Simulation summary

According to LAK on r2SCAN geometries, an O atom (bonded to 1 In, 2 Ga and 1 Zn; to 1 In, 1 Ga and 1 Zn without the defect; 3.38 Å from the defect) at an O vacancy (charge 0; the missing O was bonded to 1 In, 2 Ga and 1 Zn; nearest metals Zn at 1.7 Å, Ga at 1.8 Å, Ga at 1.9 Å, In at 2.5 Å and Zn at 3.7 Å) in reduced-density amorphous InGaZnO4 (ρ = 5.24 g cm⁻³) (remark: such values missed their lab check; a learned potential made the glass) has an oxygen-17 quadrupolar coupling C_Q of -1.58 MHz.